Calculated properties

When Zn substituting for Mn in Ta2CrMn3 (R-3m) (16.7% Zn) is calculated with PBEsol, the density of states within about 0.4 eV of the Fermi energy is 1.113 states/eV per atom and the spin polarization near the Fermi level is 2.95 %.
When Sn$_\text{Al}$ (12-fold site) in Ir$_{5}$Al$_{6}$ (No. 12) (site fraction 1/18) is calculated with PBEsol, the density of states within about 0.4 eV of the Fermi energy is 0.260 states/eV per atom.
We ran HSE06 on ordered InTe$_{0.5}$Se$_{0.5}$ (No. 166) and found that its density of states within about 0.4 eV of the Fermi energy is 0.422 states/eV per atom.
We ran PBEsol on YAuSi (No. 157) and found that its density of states within about 0.4 eV of the Fermi energy is 0.236 states/eV per atom.
We ran SOGGA on TaCrGaC (No. 164) and found that its density of states within about 0.4 eV of the Fermi energy is 0.675 states/eV per atom.
When La6Ir2CoAu (R3) is calculated with PBEsol, the density of states within about 0.4 eV of the Fermi energy is 0.801 states/eV per atom.
We ran LDA on Sr$_\text{U}$ in U$_{2}$PtC$_{2}$ (No. 139) (site fraction 1/10) and found that its density of states within about 0.4 eV of the Fermi energy is 1.858 states/eV per atom, its spin polarization near the Fermi level is 40.76 %, its total magnetization of the cell is 8.262 Bohr magnetons and its largest single-site spin moment (m$_{max}$) is 0.793 Bohr magnetons.
When Bi2 Ce1 Sn1 (#12) is calculated with HSE06, the density of states within about 0.4 eV of the Fermi energy is 0.742 states/eV per atom.
When neutral C$_\text{i}$ in Au$_{6}$Cu (No. 123) (28-atom supercell) is calculated with r2SCAN, the density of states within about 0.4 eV of the Fermi energy is 0.281 states/eV per atom.
We ran HSEsol on neutral V$_\text{Nb}$ (next to 6 Mn, 6 Nb and 2 Ru) in Nb$_{6}$Mn$_{5}$Ru (No. 71) (24-atom supercell) and found that its density of states within about 0.4 eV of the Fermi energy is 0.313 states/eV per atom.
When Zn substituting for P in Pu4As3P (Pm-3m) (1 in 4) is calculated with r2SCAN (remark: doubtful: the cell isn't fully relaxed), the density of states within about 0.4 eV of the Fermi energy is 1.311 states/eV per atom, the spin polarization near the Fermi level is 96.52 %, the total magnetization of the cell is 82.98 Bohr magnetons and the largest single-site spin moment (m$_{max}$) is 4.810 Bohr magnetons.
We ran HSE06 on YFePd$_{6}$ (No. 123) and found that its density of states within about 0.4 eV of the Fermi energy is 0.432 states/eV per atom, its spin polarization near the Fermi level is -25.79 % and its largest single-site spin moment (m$_{max}$) is 3.910 Bohr magnetons.
We ran HSE12s on WMo2Ru5 (Fmm2) and found that its density of states within about 0.4 eV of the Fermi energy is 0.629 states/eV per atom.
When Fe$_{2}$Al (No. 141) is calculated with GAM, the density of states within about 0.4 eV of the Fermi energy is 0.699 states/eV per atom, the spin polarization near the Fermi level is -53.39 % and the largest single-site spin moment (m$_{max}$) is 2.592 Bohr magnetons.
We ran HSE06 on a Ga atom occupying a Ge lattice site (GaGe) in ZnCu<sub>2</sub>GeS<sub>2</sub>Te<sub>2</sub> (Fmm2) (1 out of 4) and found that its density of states within about 0.4 eV of the Fermi energy is 0.126 states/eV per atom.
When a 2D sheet of MoVS$_{3}$Se is calculated with r²SCAN+SOC, the density of states within about 0.4 eV of the Fermi energy is 0.529 states/eV per atom.